First-principles data

Crystal	Space group	Case	Functional	Remark	Result
bare In0.5Ga0.5As(110)	-	surface As atom (bonded to Ga and As, and to Cl of the adsorbate; 0.1 Å above the adsorbate-free surface's top heavy atom) beside reacted ClF3 (split into Cl (on As and In), F (on Ga), F (on In) and F (on Ga and In)), coverage 0.69 per nm²	r2SCAN ΔSCF on r2SCAN+rVV10 geometries	its lab check passed, but had no case like this; the alloy is an ordered stand-in; other products may be lower; less sure, as electrons probably drifted into a level that the hole pulls down	arsenic 3d5/2 core-electron binding energy shift (ΔCEBE) from the same level in the substrate 1.42 eV; final-state component of the As 3d5/2 CLS (referenced to the substrate line) 0.18 eV
O-vacancy center plus extra H in the near-interface region of the GeO2/Ge(001) structure	-	0.4 Å from interface 1 on the amorphous GeO2 side	DFT-r2SCAN	one site in one model; one charge is only metastable; the passivant doesn't stay bonded at the defect; the same calculation in HSE06 missed its lab check	+3/+2 trap level above the germanium valence band edge -0.55 eV; +3/+1 trap level above the germanium valence band edge -1.07 eV; +2/+1 trap level above the germanium valence band edge -1.59 eV; 0/-1 trap level above the germanium valence band edge -0.04 eV
[La(C2H5O7P2)(H2O)5] dissolved in water	-	dodecahedral, singlet, ligand bound by 3 phosphoryl O, protonated at alcohol O and phosphoryl O; ligand, in any protonation state: 1-hydroxyethane-1,1-diphosphonate	B3LYP-D4/C-PCM with 12 explicit outer waters	-	avg. d(La–O_phosphoryl) 2.584 Å; mean La–O(water) bond distance 2.652 Å; count of donated hydrogen bonds to outer-sphere water 9; number of H-bonds accepted by the solute from the outer waters 9
splitting of PtO(CH2CHCH2)* into co-products PtO* and CH2CHCH2* on the (111) face of platinum	-	-	optB88-vdW//rev-vdW-DF2	the same calculation in rev-vdW-DF2 missed its lab check; DFT didn't follow the whole path	energy barrier for the surface reaction from the adsorbed initial state 0.53 eV
bare β-Si3N4(10-10)	-	N atom (bonded to H and 2 C, and to Si of the surface) of intact adsorbed HNMe2, coverage 0.76 per nm²	r2SCAN on r2SCAN+rVV10 geometries	a bond of the surface opens	ground-state Bader charge of N -1.37 e; Q_Bader of N (final state, incl. core-hole charge) -1.29 e; extra electrons in the adsorbate's Bader volumes with the core hole relative to the ground state (overestimate of charge transfer) 0.15
a bilayer of SnSSe (S-Sn-Se from the bottom) on SnSSe (Se-Sn-S from the bottom) in AcB CbA stacking	-	sites lettered from the bottom, anions in capitals	DFT (LDA)	not checked against measurements	d_int (distance between the layers' facing atomic planes) 2.868 Å; interlayer shear frequency ω_S in the rigid-layer model 15.5 1/cm; interlayer breathing mode of rigid layers 29.5 1/cm
tetragonal (P4mm) BaTiO3(001) sandwiched between short-circuited Pt(001) electrodes	-	17 cation planes (BaO termination), fcc Pt in-plane strained to match the film, abrupt single-domain, top-side terminal cations entirely replaced by Ca, P down with the top interface on its tail side	PBEsol with a finer k-mesh on r2SCAN+rVV10 geometries	the same calculation in HSE06 missed its lab check	Φ_n (P pointing away from the interface) 0.77 eV; electron barrier height for polarization directed toward the interface 0.99 eV; Schottky barrier for holes Φ_Bp (P away from the contact) 1.06 eV; hole barrier height for polarization directed toward the interface 0.84 eV
a-GaZnO (Ga:Zn = 1:2)	-	Zn atom (bonded to 3 O at 1.86 to 1.93 Å), pristine, quenched model 5	DFT-r2SCAN	such values missed their lab check; a learned potential made the glass	⁶⁷Zn quadrupolar coupling constant C_Q 56.6 MHz; EFG asymmetry parameter η 0.17
bare (010)-oriented β-Ga2O3 surface	-	band of the Hf-O stretch of O bonded to two Ga and Hf (mixed with the Ga-O stretch of O bonded to two Ga and Hf; skeletal bend at Ga bonded to five O; one mode per cell) at the reacting site after the step HfCl4 → HfCl3* + Cl*, lateral cell size 1.4 nm²	r2SCAN+rVV10	such values missed their lab check in r2SCAN+rVV10; other bonds also changed, which the equation doesn't show; the product may have lower forms	wave number (harmonic) 658 1/cm
2H-MoS2	P63/mmc, no. 194	fluorine replacing sulfur neighboring nitrogen replacing sulfur, 2H polytype, at the measured lattice, charge -1, Cs symmetry, local vibrational mode: the 4th highest of 5, in a phonon gap	DFT-r2SCAN	its lab check passed, but had no case like this	harmonic ¹⁴N → ¹⁵N isotope shift for the defect N atom -0.3 1/cm
wurtzite AlN	P63mc, no. 186	lithium replacing aluminum neighboring a nitrogen vacancy, charge -2, spin 1/2, about Cs symmetry, nucleus: Li with 3 N at 1.98 to 2.02 Å, part of the defect, 3.14 Å from the atom with the most spin	DFT-HSE06	-	smallest-magnitude principal value of the ⁷Li hyperfine tensor 0.39 MHz; ⁷Li A-tensor eigenvalue with the second-largest absolute value -0.98 MHz; largest-magnitude principal value of the ⁷Li hyperfine tensor -2.03 MHz
4H-SiC	P63mc	interstitial As, 4H polytype, neutral, 1 unpaired electron, 1e20 defects/cm³, averaged over directions	r2SCAN + T-matrix and Boltzmann transport	this method missed its lab check; leaves out scattering by the defect's spin or reorientation	k_L (T = 200 K) 227 W/(m·K); k_L (T = 400 K) 107 W/(m·K); k_L (T = 600 K) 75.0 W/(m·K)
low-density amorphous structure of InGaZnO4 at 5.53 grams per cubic centimetre	-	In atom (with a share of the trapped electrons; neighbours O at 2.08, 2.26, 2.28, 2.37 and 2.38 Å; nearest metal Ga at 2.72 Å; 1.91 Å from the defect) at an O vacancy (charge 0; the missing O was bonded to 2 In and 2 Ga; nearest metals Ga at 1.8 Å, In at 1.9 Å, Ga at 2.4 Å, In at 2.6 Å and Ga at 3.4 Å)	HSE06 on r2SCAN geometries	such values missed their lab check, which had only other elements; a learned potential made the glass; the sign means little, as η is near 1	¹¹⁵In NMR quadrupolar coupling parameter C_Q 196 MHz; EFG asymmetry parameter η 0.91
monolayer WS2 supported on a monolayer of polar α-phase In2Se3	-	√7×√7 on 2×2 cells, rotated by 19°, the polar layer strained to fit, the polar layer's dipole away from WS2, which lies on its sixfold side	optB86b-vdW	not checked against measurements	electrostatic potential difference (top vacuum minus bottom vacuum) -0.914 V
tetragonal (P42/nmc) Hf0.5Zr0.5O2 with Al on 6.25% of the cation sites and F on 3.12% of the anion sites	-	stress-free, one quasi-random Hf15Zr15Al2O62F2 cell	HSE06 on r2SCAN+rVV10 geometries	the same calculation in r2SCAN+rVV10 missed its lab check	E − E_Pca2_1 23.2 meV per formula unit
(100)-oriented HfF4 surface	-	ligand transfer F* + BCl3 → Cl* + BFCl2, which hands Cl to a top Hf atom (originally bonded to 6 F), lateral cell area of 1.52 nm²	rev-vdW-DF2//r2SCAN+rVV10	not checked against measurements	E(most strongly bound state found) − E(separated reactants) -0.79 eV; energy of the separated products relative to the most strongly bound state found 0.48 eV
monoclinic ZrO2	-	calcium replacing zirconium neighboring hydrogen in an interstitial position, ground-state structure at each charge state q	DD-r2SCAN	not checked against measurements	lowest principal value of the elastic dipole tensor for q = -1, E_F = E_VBM (positive = expansive) 6.0 eV; intermediate principal value of the force dipole tensor (elastic dipole, positive for dilation of the crystal) in the -1 charge state, E_F at the valence band top 7.7 eV; highest elastic dipole principal value for the defect with charge -1, Fermi level at the top of the valence band (expansion positive) 16.5 eV
O interstitial near the m-HfO2(001)/a-SiO2 interface	-	6.3 Å into the monoclinic HfO2 from interface 1, bonded to 3 Hf + 1 O at charge +2, bonded to 3 Hf at charge -2	DFT-HSE06	one site in one model; a metastable level; this method missed its lab check	E_t − E_V (+2/+1, m-HfO2) 1.77 eV; ε(+2/+1) below the conduction band minimum of monoclinic HfO2 3.92 eV; (+2/+1) charge transition level above the VBM of amorphous SiO2 2.33 eV; depth of the (+2/+1) defect level below the conduction band edge of amorphous SiO2 5.14 eV; E_t − E_V (+1/0, m-HfO2) 1.14 eV; ε(+1/0) below the conduction band minimum of monoclinic HfO2 4.54 eV
CH2CHCH(CH2)O* → CH2CHCHCH2* + O* on Rh(100)	-	-	rev-vdW-DF2	this method missed its lab check	energy barrier for the surface reaction from the adsorbed initial state 0.65 eV
hydroxylated monoclinic HfO2(001), with 7.6 bridging OH per nm², after adding 7.6 HF per nm²	-	one impact of a neutral 50 eV Ar atom, incident along the normal, aimed at a point 0.1 Å from the highest Hf atom, on a line that passes 0.70 Å from F at the top and 1.99 Å from H at the top, slab at 0 K, at the moment of the greatest force on the projectile	r2SCAN molecular dynamics	the total energy wasn't well conserved; one trajectory, not a mean	E_kin,proj 29.03 eV
H-terminated Ge(110) (one H per surface Ge atom)	-	etch step (*Ge)(*GeH)GeF2 + HF(g) + H2O(g) → (*GeH)GeF3 + *GeH + H2O(g) (HF breaking the Ge-Ge back bond, with H2O as the proton's relay; once the site has reacted with 1 HF), periodic slab with a lateral area of 1.36 nm²	HSE06-D3(BJ)//r2SCAN+rVV10 with a ωB97M-V cluster correction	not checked against measurements; a better way to the gas may need less; other bonds change too	desorption energy E_des of the volatile product 0.34 eV
unmodified copper (110)	-	ordered monolayer of the phosphonic acid C6H7O3P (R-PO(OH)2 → RPO3H* + ½ H2, R = phenyl), molecules packed at 4.46 per nm², 2 to a cell	r2SCAN+rVV10 on rev-vdW-DF2 geometries	not checked against measurements; a thicker slab binds a little more weakly; a proton has passed between the heads, so the equation gives their average form	energy change per molecule on reaction of the gas with the uncoated surface (negative if energy is released) -2.55 eV
α-quartz SiO2(0001) with 9.7 geminal silanol groups/nm², dosed with 2.8 HF/nm²	-	one impact of a neutral 25 eV Ar atom, normal impact, aimed 0.1 Å from the top Si atom, perpendicular distances of the path 1.57 Å to H 1.6 Å above the top and 1.78 Å to O 1.6 Å above the top, slab temperature 0 K, depth zero at the host's highest atom, positive into the slab, negative above	r2SCAN molecular dynamics	the total energy wasn't well conserved; one trajectory, not a mean	kinetic energy of the target slab 37.1 fs into the simulation 5.38 eV; kinetic energy of the target slab 40.1 fs into the simulation 8.35 eV; kinetic energy of the target slab 99.8 fs into the simulation 10.67 eV; kinetic energy of the target slab 196.9 fs into the simulation 11.62 eV; kinetic energy of the target slab 258.3 fs into the simulation 9.94 eV; kinetic energy of the target slab 351.9 fs into the simulation 6.69 eV
the reaction Si2H6* → SiH3SiH2* + H* on Si-terminated NiSi2(111) precovered with 15.6 Si per nm²	-	1.15 nm² cell	r2SCAN+rVV10//rev-vdW-DF2	the same calculation in rev-vdW-DF2 missed its lab check on clean surfaces' barriers; it binds differently on the clean surface	ΔE_a,app (covered − clean), with gas-phase reference states 0.21 eV
hydroxylated α-Al2O3(0001), with 15.3 bridging OH per nm²	-	reaction O-Co(C5H5)* + H2O → O-Co(OH)* + CpH (co-reactant's ligand exchange; following O-H* + CoCp2 → O-Co(C5H5)* + CpH; the grafted Co is bonded to one O and two OH of the surface), 1.37 nm² cell	transition-state theory on r2SCAN+rVV10	this method missed its lab check on barriers; a higher saddle may lie on the way; the products lie above the transition state; the reference surface isn't in its lowest form; the reference surface relaxed to a lower form; the surface rearranged as it relaxed	decadic logarithm of the rate per available site in 1/s, from the gas phase over the barrier, at 1 Torr and 100 °C -4.1; decadic logarithm of the rate per available site in 1/s, from the gas phase over the barrier, at 1 Torr and 200 °C -2.8; decadic logarithm of the rate per available site in 1/s, from the gas phase over the barrier, at 1 Torr and 300 °C -2.0; decadic logarithm of the rate per available site in 1/s, from the gas phase over the barrier, at 1 Torr and 400 °C -1.4; common logarithm of the rate constant in s⁻¹ for the adsorbed reactant to cross the barrier at 100 °C -2.3; common logarithm of the rate constant in s⁻¹ for the adsorbed reactant to cross the barrier at 200 °C 0.8
wurtzite GaN	-	germanium replacing gallium neighboring manganese replacing gallium, total magnetic moment 4 μB for q = +1 and 5 μB for q = 0	HSE06 + one-dimensional multiphonon theory	from an extrapolated curve; such values missed their lab check badly, and real capture can be far faster	hole capture cross section by direct multiphonon emission at 300 K for the defect in charge state 0 4.1e-17 cm²; hole capture cross section by direct multiphonon emission at 150 K for the defect in charge state 0 4e-17 cm²; hole capture cross section by direct multiphonon emission at 450 K for the defect in charge state 0 5.3e-17 cm²; hole capture coefficient C_p at 300 K by direct multiphonon capture, initial charge state 0 4.1e-10 cm³/s; thermal activation energy of σ_p near 300 K, hole capture by the defect in charge state 0 0.01 eV
Rh1 Si1	P213, no. 198	B20 structure, shear plane (001), shear direction [100], other stress components held at zero	DFT-r2SCAN	-	d(Rh–Rh) (most elongated Rh–Rh bond, shear strain γ = 0%) 2.891 Å; d(Rh–Rh) (most elongated Rh–Rh bond, shear strain γ = 1.4%) 2.909 Å; d(Rh–Rh) (most elongated Rh–Rh bond, shear strain γ = 3.5%) 2.939 Å; d(Rh–Rh) (most elongated Rh–Rh bond, shear strain γ = 7%) 2.995 Å; d(Rh–Rh) (most elongated Rh–Rh bond, shear strain γ = 10.5%) 3.063 Å; d(Rh–Rh) (most elongated Rh–Rh bond, shear strain γ = 14%) 3.157 Å
MgZnO2 (space group 26, Pmc2₁) with an Sb concentration of 6.6×10²⁰ cm⁻³ on Mg sites (3.12% of them)	-	non-SOC calculation, ordered alloy host at its undoped r2SCAN lattice constants, periodic neutral impurity array	LAK on r2SCAN geometries	the same calculation in HSE06 missed its lab check	theoretical change in E_g on adding as many electrons to the undoped host in jellium -0.004 eV; absorption-edge upshift ΔE (undoped host + jellium, same electron concentration n) 0.742 eV; optical effective mass m*_opt of the dopant-free host with as many extra electrons and a uniform neutralizing background 0.440 m_e; bare plasma frequency ω_p of the dopant-free host with equally many electrons in jellium 1.44 eV
isolated slab with 8 metal-atom layers built from bulk P21/c Hf0.5Zr0.5O2 in the (110) orientation	-	alternating Hf and Zr planes, 1 NH3 adsorbed per 38 Å² cell on each surface	PBEsol on r2SCAN+rVV10 geometries	not checked against measurements	surface energy γ (mean of both faces, relative to the crystal and free NH3 at 0 K) 0.84 J m⁻²; relative energy (references: bulk monoclinic P21/c and free NH3, 0 K) 250.4 meV per cation; ΔE_bulk of the parent phase relative to the m-phase (P21/c) 0.1 meV per cation; ΔE per adsorbed NH3 with respect to the clean film (negative when adsorption is favored) -1.456 eV
the reaction Si2H6* → SiH3SiH2* + H* on Co/Si-terminated CoSi(100) precovered with 4.3 PF3 per nm²	-	1.17 nm² cell	r2SCAN+rVV10//rev-vdW-DF2	not checked against measurements; the slab's lower magnetic state isn't used	reaction energy relative to isolated adsorbed species, without coadsorbate interactions -0.15 eV
clean AlAs(001) c(4×4)β	-	reaction Si2H6(g) → SiH3* + SiH3* (dissociative adsorption) at the two atoms of one dimer (bare As and bare As), the dimer sits at the centre of its block, 1.28 nm² lateral cell	RPBE//r2SCAN+rVV10	r2SCAN+rVV10 missed its lab check on barriers; other bonds change too	reverse barrier 0.71 eV
Al1 Co1	Pm-3m, no. 221	under uniaxial strain perpendicular to (111), in-plane lattice parameters fixed	DFT-r2SCAN	run without spin, though a magnetic state lies lower at the highest stress	strain energy at 1.2% tensile strain 1.9 meV/atom; strain energy at 3% tensile strain 11.8 meV/atom; strain energy at 6% tensile strain 43.8 meV/atom; strain energy at 9% tensile strain 90.9 meV/atom; strain energy at 12% tensile strain 149.0 meV/atom; strain energy at 15% tensile strain 214.9 meV/atom